Task: estimate the LAK result for SrGa6 (Pm-3m) (remark: doubtful: it includes the strain energy of another functional's geometry).
Answer: formation energy from the elements -0.02 eV atom⁻¹

Task: estimate the r2SCAN meta-GGA result for Hf4SnC2As (P-6m2).
Answer: formation energy from the elements -1.02 eV atom⁻¹

Experiment gives TiO2 (phase not stated) a formation enthalpy of -944.7 kJ/mol (298 K).
Task: estimate the DFT-LDA result for TiO2 (I41/amd).
Answer: formation energy from the elements -3.17 eV atom⁻¹

Task: estimate the r2SCAN meta-GGA result for Mo4Ru3Al (Pmmm).
Answer: formation energy from the elements 0.19 eV atom⁻¹

Task: estimate the RPA@r²SCAN result for Sc2SnN (P63/mmc).
Answer: formation energy from the elements -1.34 eV atom⁻¹

Task: estimate the r²SCAN+rVV10 result for SnHg₄SeTe₄ (Imm2).
Answer: formation energy from the elements -0.12 eV atom⁻¹

Q: What does r2SCAN meta-GGA give for LiVRuSi (F-43m)?
A: The formation energy from the elements is -0.53 eV atom⁻¹.

Q: What does SCAN give for K2HfPoO6 (Fm-3m)?
A: The formation energy from the elements is -2.12 eV atom⁻¹.

Task: estimate the DFT (PBEsol) result for ordered HfSe₀.₇₅S₀.₂₅ (C2).
Answer: formation energy from the elements -1.33 eV atom⁻¹

Task: estimate the HSE06 hybrid DFT result for Hf₅C₄Se (R3̄m).
Answer: formation energy from the elements -1.10 eV atom⁻¹

Q: What does HSE06 hybrid DFT give for Ta₃Rh (Cmcm)?
A: The formation energy from the elements is -0.29 eV atom⁻¹.

Q: What does r2SCAN meta-GGA give for Be₂Zn₃Se₂Te₃ (R3m)?
A: The formation energy from the elements is -0.59 eV atom⁻¹.